NbWC2 [Pmm2, orthorhombic], uniaxially strained by +2% along [100] by DFT (PBEsol) => volume 10.9 Å3/atom
In2Al4N5As [P3m1, trigonal] by r²SCAN+D4 => volume 13.6 Å3/atom
LiMgFeO3 [Imm2, orthorhombic] by DFT (PBEsol) (remark: doubtful: it relaxed to a cell whose proportions differ from the given one's by over 8%) => volume 8.9 Å3/atom
Nb4W5Co [P4/mmm] by DFT (PBEsol) => volume 15.8 Å3/atom
Zr3AlN [Cmcm], +0.8% biaxial strain in the (010) plane by r2SCAN meta-GGA => volume 17.7 Å3/atom
WAs [Pnma] by rev-vdW-DF2 => volume 16.5 Å3/atom
ZrPdSi [Pnma, orthorhombic], at p = 6 GPa by PET-MAD-S 1.6+D3(BJ) (machine-learned potential) => volume 15.6 Å3/atom
Zr2GeC MAX phase [P63/mmc, hexagonal] by BEEF-vdW => volume 16.7 Å3/atom
BaRu2SbP [I4mm, tetragonal] by r2SCAN meta-GGA => volume 22.5 Å3/atom
PbSn4O9 [C2, monoclinic] by HSE06 hybrid DFT => volume 15.7 Å3/atom
Ga6P2AsSb3 [P3m1, trigonal] by DFT (PBEsol) => volume 24.7 Å3/atom
CsTaAs2O8 [C2/m, monoclinic], -0.5% equibiaxial strain in (010) by DFT (PBEsol) => volume 17.8 Å3/atom